Computed values

* FeCo2 (C2/m), +3% biaxial strain in the (001) plane, other dimensions held: PW91 DOS within ~0.2 eV of EF 0.939 states/eV per atom, DOS spin polarization near EF -68.32 %, largest atomic spin magnetic moment 2.650 μB
* MnNiCl2I2 (Cm): PBE+D2 largest atomic spin magnetic moment 4.270 μB